First-principles data

HSE06+D3(BJ) run on S vacancy with 2 F atoms added near the interface between amorphous HfO2 and monolayer MoS2, d = 1.5 Å from interface 1 into ML MoS2 (remark: one site in one model; shallow levels aren't counted; the defect moves or rebonds away from this site; includes a wider rearrangement of the stack) finished: stable charge q (EF at the ML MoS2 VBM) = 2 e, lowest-energy charge state when the Fermi level is at the conduction band edge of the MoS2 monolayer = -1 e
HISS run on oxygen vacancy with an added fluorine atom near the interface of amorphous SiO2 deposited on monolayer MoS2, depth in a-SiO2 = 1.8 Å, relative to interface 1 (remark: one site in one model; shallow levels aren't counted; includes a wider rearrangement of the stack) finished: stable charge q (EF at the ML MoS2 VBM) = 1 e, lowest-energy charge state when the Fermi level is at the conduction band edge of the MoS2 monolayer = 0.00 e
HSE06+D3(BJ) run on near-interface oxygen interstitial in a-Al2O3/ML-MoS2, in amorphous Al2O3, 5.5 Å away from interface 1, relaxed coordination 2 × Al + 1 × O in charge state +1 and 3 × Al in charge state -2 (remark: one site in one model; shallow levels aren't counted; its depth differs with its charge) finished: stable charge q (EF at the ML MoS2 VBM) = 1 e, lowest-energy charge state when the Fermi level is at the conduction band edge of the MoS2 monolayer = -2 e